Relaxed structures from a DFT study of a Si vacancy near the interface of HfO2 on Si(001)

They can include metastable forms and reference structures, such as a clean host or a free molecule. Learned potentials proposed many of the starting structures, and made any amorphous part.

A periodic cell (H4Hf39O90Si103, charge -2), relaxed in r2SCAN:
236
Lattice="10.8885 0 0 0 10.8885 0 -0.3885 -0.5417 31.6355" pbc="T T T"
O 1.207 4.042 0.346
O 1.213 9.145 0.251
Si 5.303 10.622 0.298
Si 10.853 10.185 0.441
Si 2.453 2.996 0.513
Si 6.016 4.992 0.713
Si 0.024 5.117 0.696
Si 2.381 8.103 0.73
Si 7.541 3.106 0.775
Si 1.191 1.144 1.647
Si 6.55 1.217 1.763
Si 7.104 6.96 1.817
Si 9.076 8.986 1.792
Si 3.955 9.419 1.845
Si 4.078 4.053 1.915
Si 9.367 3.937 1.975
Si 1.192 6.623 2.049
Si 10.78 2.484 3.149
Si 5.41 8.051 3.122
Si 7.987 10.694 3.066
Si 5.268 2.545 3.248
Si 2.556 10.787 3.157
Si 2.659 5.312 3.298
Si 8.095 5.397 3.31
Si 10.656 8.009 3.281
Si 9.373 1.153 4.484
Si 1.24 3.895 4.544
Si 1.193 9.416 4.535
Si 6.662 9.43 4.549
Si 3.897 1.217 4.593
Si 6.666 3.958 4.553
Si 4.026 6.719 4.557
Si 9.427 6.663 4.724
Si 8.046 2.566 5.867
Si 5.319 5.319 5.935
Si 2.596 8.057 5.883
Si 8.012 8.073 5.947
Si 10.721 10.747 5.916
Si 5.295 10.759 5.922
Si 2.57 2.584 5.955
Si 10.812 5.266 5.962
Si 1.188 1.231 7.283
Si 6.668 1.241 7.272
Si 9.398 3.922 7.264
Si 3.94 3.965 7.301
Si 1.267 6.673 7.29
Si 6.667 6.697 7.289
Si 3.933 9.403 7.274
Si 9.377 9.407 7.315
Si 2.571 -0.121 8.617
Si 5.312 2.6 8.648
Si 8.049 5.325 8.601
Si 5.286 8.041 8.64
Si 10.756 8.032 8.642
Si 8.014 -0.115 8.668
Si 10.742 2.596 8.653
Si 2.599 5.324 8.686
Si 3.914 1.234 9.995
Si 9.385 1.257 10.017
Si 1.206 3.957 10.032
Si 6.686 3.997 9.971
Si 3.964 6.69 10.038
Si 9.389 6.662 10.005
Si 1.233 9.413 9.985
Si 6.625 9.406 10.017
Si -0.109 -0.098 11.341
Si 8.039 2.665 11.34
Si 7.981 8.008 11.348
Si 5.25 -0.117 11.38
Si 2.568 2.586 11.388
Si 5.336 5.316 11.375
Si 10.745 5.326 11.403
Si 2.588 8.071 11.358
Si 6.606 1.348 12.629
Si 9.374 9.418 12.597
Si 3.959 3.951 12.713
Si 1.255 6.707 12.714
Si 1.215 1.239 12.794
Si 9.38 3.975 12.789
Si 6.65 6.658 12.797
Si 3.894 9.411 12.789
Si 8.016 -0.021 13.826
Si -0.169 8.088 13.97
Si 5.287 2.615 14.129
Si 2.656 5.343 14.061
Si 5.246 8.022 14.132
Si 2.551 -0.114 14.209
Si -0.117 2.639 14.165
Si 8.017 5.299 14.196
Si 6.699 9.533 15.16
Si 9.275 1.235 15.341
Si 9.487 6.7 15.396
Si 1.317 4.031 15.476
Si 1.116 9.366 15.481
Si 3.973 1.23 15.567
Si 6.606 3.958 15.59
Si 3.925 6.655 15.598
Si 8.134 8.272 16.429
Si 0.35 5.798 16.699
Si 2.002 7.542 16.657
Si 10.304 10.511 16.667
Si 5.575 -0.067 16.765
Si 7.705 2.249 16.785
Si 2.889 2.898 16.854
Si 5.122 5.135 17.058
O 6.96 7.505 17.215
O 9.167 9.387 17.216
O 6.647 1.075 17.313
O 4.006 3.957 17.521
H 8.392 2.814 17.971
O 5.046 9.848 17.988
O 10.527 0.334 18.126
H 2.222 7.927 18.069
O 2.254 2.296 18.218
O -0.015 5.353 18.201
O 5.669 5.714 18.483
Hf 5.958 7.905 18.917
O 7.668 8.893 19.287
Hf 0.968 1.384 19.475
Hf 9.125 10.215 19.525
O 3.941 7.941 19.587
O 1.753 10.324 19.591
O 10.54 2.831 19.767
O 8.562 6.102 19.8
Hf 3.749 10.039 19.798
O 8.014 1.006 19.883
O 4.297 1.131 19.876
O 5.931 3.062 20.02
Hf 10.106 4.844 19.966
Hf 3.873 3.243 20.229
O 10.184 8.682 20.301
O 2.432 4.645 20.449
Hf 6.821 4.954 20.467
O 6.473 7.068 20.634
O 8.496 3.788 20.702
O 5.598 9.871 20.735
O 10.516 0.409 20.823
Hf 6.189 1.084 20.783
O 4.786 5.081 21.043
O 2.071 2.047 21.052
Hf 3.322 6.643 21.123
Hf 8.31 7.839 21.107
Hf 9.199 2.016 21.418
O 0.293 5.347 21.541
Hf 0.875 9.602 21.5
O 8.277 9.912 21.547
O 1.561 7.676 21.579
O 3.037 10.074 21.718
O 7.294 2 22.229
O 3.987 2.979 22.237
Hf 1.626 3.903 22.305
O 4.436 7.653 22.327
O 9.116 6.483 22.444
O -0.245 2.911 22.543
O 6.881 4.99 22.504
O 5.153 0.627 22.665
Hf 3.129 0.971 22.787
Hf 5.502 9.226 22.804
O 2.992 5.503 22.928
Hf 0.171 6.845 23.014
O 7.302 8.138 23.028
O 10.375 8.828 22.988
O 1.105 -0.072 23.2
Hf 4.974 4.629 23.253
O 9.228 0.876 23.41
Hf 8.659 9.825 23.616
O 2.006 2.41 23.704
Hf 7.832 6.079 24.025
Hf 0.183 1.593 24.11
O 0.841 5.119 24.073
O 6.778 10.435 24.121
Hf 6.79 1.567 24.165
O 1.653 7.817 24.348
O 5.881 3.305 24.419
O 5.733 6.125 24.477
O 3.195 -0.037 24.573
O 4.814 8.83 24.711
O 9.938 6.73 24.846
Hf 2.589 6.084 25
O 3.696 4.393 25.115
O 8.508 4.536 25.267
Hf 1.564 9.667 25.27
O 0.193 2.965 25.547
O 8.856 9.727 25.644
O 5.199 1.394 25.719
O 7.641 7.269 25.684
O 0.656 0.504 25.798
O 7.966 1.606 25.816
Hf 10.518 4.922 25.812
Hf 5.666 7.474 26.004
Hf 4.586 10.419 26.024
Hf 4.468 3.138 26.438
O 3.667 6.99 26.451
Hf 9.381 7.889 26.542
O 1.429 5.766 26.594
O 0.282 8.842 26.721
O 6.207 9.435 26.849
O 2.883 9.598 26.824
Hf 7.82 3.374 26.986
O 6.022 4.289 26.997
Hf 7.924 -0.098 27.331
O 2.481 2.805 27.276
Hf 0.464 1.932 27.386
O 9.835 3.517 27.408
O 9.888 6.123 27.526
O 9.767 0.593 27.898
O 6.058 6.936 27.878
O 4.403 0.3 28.007
O 7.081 1.764 28.103
Hf 2.529 6.822 28.205
O 8.844 8.975 28.191
O 1.359 0.316 28.607
O 4.625 2.875 28.633
O 3.816 5.369 28.706
Hf -0.154 9.799 28.687
O 7.937 4.42 28.808
Hf 2.997 10.015 28.914
Hf 10.23 4.759 29.049
O 1.522 8.552 29.043
O 0.604 3.084 29.114
Hf 2.627 3.683 29.117
Hf 6.074 5.25 29.056
O 4.119 8.315 29.075
O 6.814 -0.45 29.165
O 1.322 5.481 29.2
Hf 5.574 1.209 29.296
Hf 6.163 8.416 29.357
O 6.751 6.737 30.201
O 4.21 -0.041 30.614
O 10.099 10.065 30.571
O 2.805 2.446 30.711
O 5.289 4.472 30.781
H 7.387 2.274 30.933
O 9.87 5.129 30.971
H 2.618 6.897 31.189
O 5.903 8.978 31.334

A periodic cell (H4Hf39O90Si103, charge -4), relaxed in r2SCAN:
236
Lattice="10.8885 0 0 0 10.8885 0 -0.3885 -0.5417 31.6355" pbc="T T T"
O 1.26 9.193 0.222
O 1.199 4.058 0.345
Si 5.28 10.608 0.319
Si 2.444 3.006 0.548
Si 0.021 10.25 0.48
Si 5.954 4.965 0.74
Si 0.007 5.122 0.707
Si 2.378 8.116 0.739
Si 7.489 3.088 0.768
Si 1.223 1.173 1.654
Si 9.161 9.072 1.729
Si 6.545 1.195 1.783
Si 7.029 6.875 1.786
Si 4.06 4.04 1.929
Si 3.955 9.401 1.88
Si 9.335 3.93 1.961
Si 1.172 6.64 2.054
Si 10.767 2.488 3.145
Si 5.407 8 3.132
Si 8.027 10.688 3.058
Si 2.556 10.79 3.176
Si 5.261 2.537 3.262
Si 2.648 5.323 3.3
Si 8.044 5.378 3.3
Si 10.648 8.053 3.268
Si 9.361 1.161 4.496
Si 1.228 3.9 4.543
Si 6.677 9.409 4.526
Si 3.899 1.209 4.613
Si 6.668 3.94 4.577
Si 4.007 6.724 4.58
Si 1.192 9.41 4.555
Si 9.409 6.668 4.684
Si 8.044 2.558 5.894
Si 5.31 5.313 5.942
Si 10.793 5.28 5.948
Si 2.588 8.056 5.909
Si 8.011 8.063 5.943
Si 5.312 10.738 5.917
Si 10.714 10.75 5.922
Si 2.561 2.584 5.96
Si 1.181 1.228 7.296
Si 6.668 1.221 7.289
Si 9.398 3.93 7.275
Si 3.933 3.96 7.314
Si 1.251 6.668 7.304
Si 6.663 6.691 7.297
Si 3.943 9.398 7.287
Si 9.373 9.402 7.322
Si 2.572 -0.126 8.621
Si 8.05 5.323 8.613
Si 8.009 -0.125 8.685
Si 5.308 2.59 8.653
Si 10.737 2.598 8.663
Si 2.589 5.32 8.695
Si 5.287 8.037 8.655
Si 10.75 8.026 8.655
Si 3.912 1.228 10.004
Si 9.382 1.253 10.027
Si 1.202 3.954 10.045
Si 6.683 3.992 9.975
Si 3.961 6.684 10.048
Si 9.387 6.659 10.02
Si 1.232 9.408 9.994
Si 6.624 9.398 10.035
Si -0.111 -0.102 11.338
Si 8.034 2.661 11.343
Si 5.246 -0.122 11.38
Si 2.567 2.578 11.389
Si 5.334 5.305 11.374
Si 10.745 5.325 11.406
Si 7.981 7.999 11.355
Si 2.585 8.063 11.362
Si 6.6 1.343 12.632
Si 9.377 9.413 12.6
Si 3.963 3.936 12.715
Si 1.262 6.693 12.726
Si 1.213 1.23 12.795
Si 9.381 3.972 12.791
Si 6.649 6.645 12.8
Si 3.894 9.406 12.792
Si 8.015 -0.028 13.805
Si -0.167 8.081 13.951
Si 5.284 2.603 14.121
Si 2.665 5.328 14.051
Si 5.248 8.011 14.121
Si 2.547 -0.12 14.202
Si -0.114 2.632 14.156
Si 8.017 5.295 14.188
Si 6.697 9.534 15.146
Si 9.27 1.226 15.324
Si 9.494 6.699 15.38
Si 1.321 4.026 15.473
Si 1.107 9.358 15.466
Si 3.972 1.22 15.567
Si 6.605 3.948 15.576
Si 3.932 6.64 15.587
Si 8.143 8.274 16.399
Si 2.002 7.531 16.628
Si 10.302 10.507 16.642
Si 5.579 -0.075 16.75
Si 0.352 5.796 16.677
Si 7.701 2.238 16.759
Si 2.896 2.897 16.847
Si 5.13 5.124 17.039
O 6.987 7.497 17.21
O 9.163 9.389 17.221
O 6.646 1.067 17.312
O 4.016 3.951 17.534
H 8.39 2.805 17.945
H 2.226 7.922 18.039
O 5.055 9.839 17.988
O 10.54 0.324 18.113
O 2.276 2.311 18.238
O -0.024 5.353 18.186
O 5.684 5.704 18.47
Hf 5.963 7.895 18.882
O 7.659 8.894 19.29
Hf 0.967 1.378 19.455
Hf 9.13 10.206 19.5
O 3.947 7.938 19.585
O 1.763 10.324 19.596
O 10.543 2.827 19.762
O 8.563 6.104 19.806
Hf 3.761 10.033 19.791
O 8.014 0.994 19.879
O 4.295 1.128 19.877
Hf 10.106 4.843 19.944
O 5.922 3.059 20.018
Hf 3.858 3.24 20.194
O 10.183 8.681 20.298
O 2.422 4.647 20.439
Hf 6.814 4.956 20.446
O 6.463 7.067 20.615
O 8.491 3.781 20.677
O 5.599 9.884 20.747
O 10.516 0.405 20.808
Hf 6.189 1.089 20.778
O 2.063 2.044 21.043
O 4.778 5.081 21.024
Hf 3.324 6.643 21.112
Hf 8.292 7.841 21.099
Hf 9.201 2.013 21.401
O 0.282 5.348 21.532
Hf 0.877 9.604 21.493
O 8.288 9.906 21.546
O 1.559 7.675 21.572
O 3.051 10.068 21.72
O 7.302 1.999 22.223
O 3.972 2.989 22.217
Hf 1.623 3.903 22.29
O 4.436 7.645 22.325
O 9.11 6.5 22.449
O -0.25 2.91 22.534
O 6.876 5.004 22.487
O 5.152 0.648 22.666
Hf 3.127 0.979 22.775
Hf 5.482 9.234 22.806
O 2.987 5.5 22.921
Hf 0.168 6.846 23.009
O 7.284 8.141 23.02
O 10.386 8.836 22.998
O 1.111 -0.059 23.18
Hf 4.971 4.63 23.237
O 9.231 0.87 23.406
Hf 8.655 9.822 23.608
O 2.004 2.416 23.696
Hf 7.826 6.08 24.024
Hf 0.183 1.594 24.103
O 0.832 5.117 24.064
O 6.772 10.435 24.11
Hf 6.787 1.569 24.158
O 1.657 7.811 24.339
O 5.885 3.305 24.386
O 5.73 6.122 24.476
O 3.196 -0.026 24.567
O 4.801 8.836 24.712
O 9.936 6.729 24.845
Hf 2.582 6.073 24.996
O 3.697 4.387 25.115
O 8.499 4.536 25.264
Hf 1.564 9.661 25.269
O 0.191 2.964 25.542
O 8.846 9.727 25.641
O 5.19 1.407 25.724
O 7.638 7.273 25.68
O 0.654 0.503 25.785
O 7.958 1.603 25.812
Hf 10.51 4.92 25.811
Hf 5.662 7.477 26.003
Hf 4.579 10.427 26.028
O 3.654 6.993 26.439
Hf 4.449 3.136 26.459
Hf 9.387 7.894 26.541
O 1.422 5.756 26.587
O 0.283 8.839 26.697
O 6.205 9.438 26.837
O 2.878 9.607 26.818
Hf 7.812 3.367 26.995
O 6.014 4.274 27.001
Hf 7.922 -0.1 27.332
O 2.477 2.8 27.285
Hf 0.462 1.929 27.384
O 9.83 3.516 27.402
O 9.883 6.123 27.523
O 9.764 0.596 27.894
O 6.023 6.929 27.869
O 4.41 0.284 28.02
O 7.076 1.755 28.105
Hf 2.535 6.817 28.207
O 8.853 8.978 28.193
O 1.36 0.317 28.594
O 4.617 2.85 28.647
O 3.813 5.351 28.686
Hf -0.159 9.809 28.72
O 7.932 4.41 28.806
Hf 2.993 10.014 28.927
O 1.51 8.551 29.022
O 0.599 3.08 29.109
Hf 2.623 3.673 29.143
Hf 10.233 4.758 29.054
Hf 6.074 5.25 29.075
O 4.097 8.301 29.06
O 6.82 -0.458 29.161
O 1.324 5.478 29.198
Hf 5.579 1.199 29.322
Hf 6.152 8.414 29.363
O 6.789 6.746 30.165
O 4.192 -0.05 30.617
O 10.148 10.12 30.588
O 2.784 2.446 30.728
O 5.267 4.501 30.785
H 7.308 2.227 30.916
O 9.872 5.125 30.96
H 2.624 6.907 31.2
O 5.854 8.963 31.307

A periodic cell (H4Hf39O90Si103, charge +2), relaxed in r2SCAN:
236
Lattice="10.8885 0 0 0 10.8885 0 -0.3885 -0.5417 31.6355" pbc="T T T"
O 6.443 9.237 0.031
O 1.272 4.109 0.231
O 1.242 9.257 0.162
Si 0.09 10.399 0.374
Si 5.34 10.561 0.402
Si 2.442 2.979 0.495
Si 7.605 2.986 0.619
Si 0.033 5.115 0.632
Si 2.353 8.161 0.659
Si 6.18 4.921 0.798
Si 7.097 8.415 1.373
Si 1.222 1.233 1.669
Si 6.576 1.224 1.761
Si 4.103 4.078 1.806
Si 9.305 9.326 1.78
Si 9.4 3.857 1.873
Si 3.851 9.496 1.856
O 6.978 5.852 1.966
Si 1.173 6.662 1.96
Si 5.382 8.277 3.116
Si 8.03 10.832 3.131
Si 2.511 -0.026 3.184
Si 10.802 2.526 3.156
Si 5.24 2.563 3.201
Si 8 5.204 3.169
Si 2.685 5.368 3.194
Si 10.658 8.037 3.231
Si 9.428 1.245 4.549
Si 1.252 3.983 4.495
Si 4.068 6.741 4.477
Si 9.273 6.687 4.531
Si 1.181 9.435 4.522
Si 3.876 1.275 4.587
Si 6.645 3.899 4.568
Si 6.676 9.548 4.585
Si 10.727 5.338 5.839
Si 2.623 8.088 5.831
Si 5.274 -0.045 5.941
Si 8.043 2.589 5.916
Si 2.549 2.655 5.934
Si 5.326 5.34 5.898
Si 7.988 8.097 5.906
Si 10.735 10.768 5.93
Si 9.399 3.989 7.242
Si 1.226 6.714 7.205
Si 1.192 1.279 7.272
Si 6.658 1.279 7.307
Si 3.927 4.016 7.281
Si 6.652 6.729 7.265
Si 3.926 9.44 7.255
Si 9.361 9.428 7.291
Si 2.57 -0.078 8.604
Si 10.736 2.647 8.631
Si 5.298 2.659 8.648
Si 2.557 5.372 8.637
Si 8.044 5.374 8.588
Si 5.275 8.077 8.621
Si 10.756 8.071 8.611
Si 8.005 -0.097 8.666
Si 3.907 1.279 9.986
Si 9.375 1.302 9.994
Si 1.199 4 10.013
Si 6.68 4.049 9.966
Si 3.932 6.733 10.007
Si 9.39 6.706 9.988
Si 6.613 9.433 10.01
Si 1.224 9.455 9.968
Si -0.117 -0.05 11.322
Si 8.033 2.709 11.332
Si 7.973 8.038 11.335
Si 5.242 -0.078 11.365
Si 2.562 2.635 11.375
Si 5.312 5.364 11.356
Si 10.742 5.368 11.389
Si 2.575 8.113 11.351
Si 6.591 1.393 12.615
Si 9.365 9.456 12.569
Si 3.949 3.998 12.71
Si 1.252 6.737 12.716
Si 1.209 1.288 12.778
Si 9.38 4.024 12.781
Si 6.636 6.694 12.786
Si 3.892 9.453 12.779
Si 7.997 0.009 13.794
Si 10.7 8.122 13.949
Si 5.282 2.669 14.127
Si 2.659 5.381 14.085
Si 5.235 8.054 14.129
Si 2.554 -0.058 14.189
Si -0.109 2.693 14.156
Si 8.005 5.34 14.192
Si 6.686 9.571 15.148
Si 9.248 1.292 15.282
Si 9.469 6.748 15.401
Si 1.124 9.399 15.428
Si 1.318 4.07 15.512
Si 3.968 1.287 15.568
Si 6.603 4.002 15.603
Si 3.931 6.698 15.628
Si 8.122 8.33 16.434
Si 10.329 10.586 16.559
Si 5.565 -0.026 16.748
Si 0.337 5.849 16.706
Si 1.99 7.595 16.65
Si 7.699 2.272 16.773
Si 2.92 2.956 16.896
Si 5.155 5.193 17.107
O 9.181 9.475 17.21
O 6.658 1.087 17.329
O 6.989 7.65 17.344
O 4.044 4.006 17.598
O 10.571 0.438 18.018
H 8.409 2.814 17.959
O 5.01 9.897 17.978
H 2.172 8.021 18.056
O -0.03 5.416 18.221
O 2.355 2.345 18.312
O 5.737 5.761 18.538
Hf 5.965 8.023 19.024
Hf 9.198 10.257 19.306
O 7.69 9.012 19.422
Hf 0.965 1.416 19.451
O 1.653 10.32 19.543
O 3.896 7.925 19.579
Hf 3.66 10.025 19.701
O 10.549 2.859 19.797
O 8.058 0.922 19.911
O 8.562 6.181 19.86
O 4.289 1.096 19.953
O 5.94 3.042 20.044
Hf 10.097 4.881 19.961
Hf 3.898 3.208 20.144
O 10.086 8.778 20.315
Hf 6.808 4.992 20.437
O 2.449 4.597 20.47
O 8.476 3.803 20.649
O 5.464 9.775 20.646
O 10.462 0.407 20.792
Hf 6.212 0.965 20.781
O 6.496 7.164 20.759
O 4.785 5.109 21.035
O 2.051 2.003 21.069
Hf 3.295 6.661 21.12
Hf 8.365 7.871 21.179
Hf 9.186 2.046 21.384
Hf 0.825 9.616 21.475
O 0.321 5.298 21.552
O 1.48 7.68 21.573
O 2.914 10.101 21.636
O 7.61 9.902 21.916
O 7.291 1.987 22.212
O 4.002 2.945 22.211
Hf 1.655 3.843 22.276
O 4.395 7.694 22.335
O 9.115 6.367 22.435
O 6.87 4.964 22.505
O 5.226 0.531 22.649
O -0.243 2.86 22.576
Hf 3.189 0.917 22.698
Hf 5.686 9.131 22.73
O 2.982 5.512 22.907
O 10.156 8.76 22.872
Hf 0.136 6.79 22.994
Hf 4.956 4.595 23.162
O 1.022 -0.218 23.287
O 7.388 7.973 23.281
O 9.188 0.801 23.452
O 2.037 2.278 23.688
Hf 8.597 9.778 23.731
Hf 7.817 6.025 24.029
Hf 0.192 1.534 24.097
Hf 6.766 1.512 24.115
O 0.845 5.091 24.089
O 1.614 7.776 24.345
O 3.296 -0.263 24.448
O 5.857 3.262 24.43
O 6.621 10.379 24.438
O 5.721 5.979 24.547
O 4.979 8.549 24.791
O 9.907 6.683 24.858
O 3.597 4.314 24.959
Hf 2.571 6.07 24.969
Hf 1.605 9.637 25.217
O 8.514 4.444 25.285
O 5.128 1.311 25.59
O 0.283 2.921 25.571
O 8.759 9.633 25.747
O 0.731 0.47 25.81
O 7.954 1.558 25.814
Hf 10.518 4.855 25.797
Hf 4.74 10.273 25.848
O 7.63 7.041 25.899
Hf 5.662 7.22 26.115
Hf 4.415 3.074 26.17
O 1.419 5.723 26.598
O 3.698 6.774 26.559
Hf 9.392 7.793 26.584
O 0.288 8.804 26.688
O 3.005 9.54 26.761
Hf 7.793 3.318 26.922
O 5.855 4.131 27.056
O 6.09 9.165 27.131
Hf 8.018 -0.107 27.356
Hf 0.472 1.866 27.364
O 2.72 2.772 27.391
O 9.78 3.398 27.401
O 9.905 6.027 27.551
O 9.807 0.556 27.868
O 4.491 0.363 27.993
O 7.077 1.691 28.077
Hf 2.449 6.709 28.232
O 8.911 8.919 28.241
O 6.262 6.755 28.331
O 1.4 0.266 28.538
Hf -0.103 9.73 28.669
Hf 3.034 10.009 28.743
O 7.853 4.324 28.803
O 3.781 5.311 28.886
Hf 10.188 4.653 29.03
O 1.559 8.501 28.987
O 0.62 3.011 29.066
Hf 5.907 4.86 29.096
O 4.126 8.284 29.053
Hf 6.06 8.568 29.082
O 6.962 -0.496 29.247
Hf 2.608 3.605 29.212
O 1.285 5.382 29.231
Hf 5.664 1.154 29.35
O 4.915 3.022 29.397
O 10.161 10.227 30.515
O 4.486 -0.311 30.559
O 2.721 2.2 30.679
H 7.482 2.095 30.803
O 9.805 5.101 30.926
O 5.838 5.281 31.09
H 2.642 6.994 31.126

A periodic cell (H4Hf39O90Si103), relaxed in r2SCAN:
236
Lattice="10.8885 0 0 0 10.8885 0 -0.3885 -0.5417 31.6355" pbc="T T T"
O 1.265 4.118 0.243
O 1.193 9.239 0.151
Si 0.039 10.381 0.423
Si 5.267 10.73 0.373
Si 2.448 3.005 0.518
Si 2.334 8.173 0.645
Si 7.188 8.234 0.601
Si 7.582 2.891 0.654
Si 0.02 5.113 0.655
Si 6.107 4.746 0.831
Si 1.237 1.218 1.637
Si 9.178 9.337 1.698
Si 3.886 9.484 1.802
Si 6.545 1.208 1.852
Si 9.394 3.815 1.858
Si 4.066 4.032 1.883
O 6.902 5.684 1.966
Si 1.161 6.673 1.964
Si 5.567 8.199 2.81
Si 10.818 2.505 3.144
Si 7.969 5.143 3.147
Si 2.529 10.832 3.144
Si 8.061 10.813 3.139
Si 2.682 5.396 3.218
Si 10.593 8.07 3.152
Si 5.227 2.548 3.273
Si 4.149 6.818 4.356
Si 9.413 1.244 4.537
Si 1.254 3.975 4.483
Si 9.264 6.668 4.472
Si 1.159 9.417 4.471
Si 6.668 9.471 4.467
Si 3.863 1.223 4.599
Si 6.646 3.887 4.608
Si 10.718 5.332 5.808
Si 2.646 8.079 5.757
Si 2.545 2.635 5.923
Si 8.058 2.579 5.929
Si 5.313 5.376 5.853
Si 7.977 8.077 5.853
Si 5.299 10.77 5.883
Si 10.737 10.762 5.899
Si 3.934 4.018 7.241
Si 9.403 3.993 7.238
Si 1.244 6.707 7.153
Si 6.656 6.724 7.242
Si 3.925 9.419 7.222
Si 9.36 9.406 7.245
Si 6.66 1.236 7.269
Si 1.187 1.262 7.259
Si 2.578 -0.093 8.58
Si 8.011 -0.123 8.639
Si 5.305 2.641 8.604
Si 10.737 2.637 8.619
Si 2.558 5.36 8.605
Si 8.041 5.37 8.576
Si 5.274 8.064 8.6
Si 10.764 8.057 8.571
Si 6.682 4.027 9.942
Si 1.228 9.439 9.943
Si 3.914 1.269 9.96
Si 9.376 1.282 9.975
Si 1.206 3.989 9.995
Si 3.935 6.714 9.985
Si 9.399 6.7 9.966
Si 6.616 9.417 9.992
Si -0.113 -0.067 11.304
Si 5.25 -0.087 11.347
Si 8.035 2.69 11.316
Si 5.315 5.343 11.338
Si 7.981 8.027 11.32
Si 2.578 8.096 11.332
Si 2.57 2.621 11.357
Si 10.746 5.356 11.372
Si 6.598 1.376 12.61
Si 9.369 9.443 12.563
Si 3.954 3.981 12.701
Si 1.256 6.724 12.704
Si 1.215 1.273 12.762
Si 9.383 4.009 12.766
Si 6.644 6.676 12.769
Si 3.898 9.438 12.761
Si 8.003 -0.009 13.797
Si 10.705 8.107 13.945
Si -0.105 2.678 14.145
Si 5.288 2.652 14.121
Si 2.661 5.365 14.076
Si 5.243 8.039 14.114
Si 2.561 -0.075 14.177
Si 8.012 5.324 14.185
Si 6.692 9.55 15.151
Si 9.259 1.275 15.284
Si 9.476 6.732 15.402
Si 1.13 9.384 15.425
Si 1.322 4.053 15.508
Si 3.974 1.268 15.562
Si 6.608 3.988 15.601
Si 3.939 6.681 15.617
Si 8.131 8.315 16.444
Si 2 7.578 16.646
Si 10.341 10.574 16.569
Si 0.344 5.832 16.713
Si 5.567 -0.047 16.752
Si 7.704 2.256 16.769
Si 2.923 2.934 16.891
Si 5.155 5.177 17.11
O 9.191 9.461 17.219
O 6.665 1.067 17.322
O 7.009 7.638 17.368
O 4.04 3.992 17.574
O 10.59 0.418 18.031
H 8.41 2.794 17.959
O 5.017 9.88 17.988
H 2.199 8.003 18.051
O -0.023 5.407 18.233
O 2.344 2.309 18.289
O 5.728 5.746 18.544
Hf 5.968 8.005 19.044
Hf 9.22 10.245 19.322
O 7.696 9.01 19.444
Hf 0.989 1.412 19.477
O 3.902 7.903 19.608
O 1.668 10.308 19.569
Hf 3.676 10.016 19.729
O 10.567 2.853 19.807
O 8.079 0.91 19.92
O 8.582 6.173 19.89
O 4.335 1.078 19.962
Hf 10.116 4.875 19.988
O 5.971 3.035 20.071
Hf 3.942 3.187 20.242
O 10.09 8.77 20.348
O 2.477 4.583 20.517
Hf 6.821 4.97 20.476
O 8.501 3.797 20.685
O 5.47 9.74 20.669
O 10.479 0.399 20.801
Hf 6.245 0.896 20.82
O 6.504 7.136 20.76
O 2.087 1.998 21.087
O 4.808 5.086 21.091
Hf 3.329 6.644 21.172
Hf 8.359 7.867 21.198
Hf 9.2 2.03 21.41
Hf 0.85 9.614 21.506
O 0.334 5.311 21.574
O 1.509 7.678 21.615
O 2.941 10.095 21.659
O 7.581 9.953 21.945
O 7.299 1.967 22.231
O 4.051 2.908 22.279
Hf 1.658 3.849 22.314
O 4.412 7.694 22.37
O 6.893 4.968 22.536
O 9.128 6.395 22.462
O -0.23 2.863 22.579
O 5.228 0.499 22.684
Hf 3.183 0.896 22.767
Hf 5.673 9.147 22.81
O 10.183 8.788 22.909
O 3.028 5.47 22.974
Hf 0.153 6.805 23.036
O 1.073 -0.192 23.283
Hf 5.005 4.571 23.263
O 7.399 8.002 23.279
O 9.232 0.793 23.424
O 2.037 2.298 23.708
Hf 8.605 9.795 23.751
Hf 0.201 1.532 24.116
Hf 6.743 1.529 24.139
O 0.863 5.097 24.104
Hf 7.821 6.05 24.057
O 1.642 7.769 24.383
O 3.302 -0.261 24.497
O 5.973 3.302 24.495
O 6.633 10.395 24.503
O 5.721 6.029 24.559
O 4.975 8.578 24.829
O 9.927 6.71 24.882
Hf 2.615 6.047 25.012
O 3.652 4.286 25.122
O 8.548 4.473 25.252
Hf 1.625 9.622 25.285
O 5.08 1.369 25.605
O 0.256 2.924 25.565
O 0.717 0.461 25.822
O 7.98 1.569 25.785
Hf 10.525 4.869 25.813
O 8.802 9.652 25.752
O 7.639 7.068 25.902
Hf 4.758 10.297 25.919
Hf 5.676 7.259 26.187
Hf 4.408 3.06 26.425
O 1.419 5.733 26.611
O 3.686 6.825 26.59
Hf 9.396 7.813 26.619
O 0.306 8.786 26.737
O 3.01 9.539 26.805
Hf 7.786 3.352 26.873
O 5.933 4.286 26.972
O 6.131 9.184 27.149
Hf 7.995 -0.089 27.344
Hf 0.467 1.887 27.377
O 2.532 2.768 27.378
O 9.768 3.423 27.381
O 9.881 6.038 27.555
O 4.467 0.377 27.948
O 9.788 0.559 27.887
O 7.051 1.744 28.015
Hf 2.39 6.74 28.238
O 6.208 6.775 28.308
O 8.886 8.937 28.267
O 1.393 0.292 28.572
Hf -0.115 9.771 28.725
O 4.752 3.019 28.846
O 7.842 4.339 28.792
Hf 3.05 10.037 28.815
O 3.717 5.36 28.882
Hf 5.878 4.903 29.019
O 1.585 8.539 29.023
O 0.535 3.018 29.112
Hf 10.103 4.655 29.05
O 6.899 -0.411 29.195
Hf 2.51 3.663 29.2
O 1.209 5.414 29.213
O 4.22 8.407 29.174
Hf 6.164 8.564 29.247
Hf 5.616 1.212 29.298
O 10.15 10.247 30.543
O 4.343 -0.025 30.578
O 2.798 2.376 30.701
H 7.36 1.99 30.813
O 9.785 5.095 30.948
O 5.651 4.875 31.002
H 2.588 6.983 31.1
O 6.009 9.074 31.431
